Calculations on the manganese oxide MnO2 (Fd-3m) (element: Na) with the filling of voids (r2SCAN+U), in part estimated by learned potentials yield an energy above rivals once filled with Na of 47 meV per atom.